DFT results

With r2SCAN, we obtain for CdTe [F-43m] (in compression along [110], other stresses relaxed) (remark: past the first instability in r2SCAN) a strain energy at 24% compressive strain of 392.4 meV per atom.
With PBEsol ΔSCF on r2SCAN+rVV10 geometries, we obtain for an N atom (bonded to O and Co) of intact adsorbed Co(CO)3(NO) on bare Ir(111) (coverage 0.98 per nm²) (remark: its lab check passed, but had no case like this; at best metastable, as a reacted form is lower) a N 1s binding energy (referenced to the Fermi level, calibrated to one measured line) of 400.50 eV.
With LAK on r2SCAN geometries, we obtain for an O atom (bonded to 2 In and 1 Ga; 3.01 Å from the defect) at an O vacancy holding one H (charge +1; as H on metal; the missing O was bonded to 3 Ga; nearest metals Ga at 1.7 Å, Ga at 2.0 Å, Ga at 2.3 Å, Ga at 3.3 Å and In at 3.5 Å) in amorphous In-Ga oxide (In:Ga = 1:1) (remark: such values missed their lab check; a learned potential made the glass) a NQCC C_Q for ¹⁷O of 4.05 MHz.
With HSE06, we obtain for a N atom occupying an O lattice site adjacent to a Sc atom occupying a Hf lattice site in ferroelectric orthorhombic hafnia (most stable geometry for each charge state) (remark: the supercell may bias an open shell's anisotropy; not checked against measurements) an algebraically smallest eigenvalue of Pij, the elastic dipole tensor, in the +3 charge state with EF at the valence-band edge (positive if the crystal expands) of 2.9 eV, an elastic dipole P_mid (intermediate eigenvalue, positive for outward expansion of the crystal), charge +3, EF = VBM of 10.6 eV and a highest principal component of the elastic dipole tensor, P_max (charge state +3, Fermi level at the valence band maximum, positive for expansion of the host) of 17.4 eV.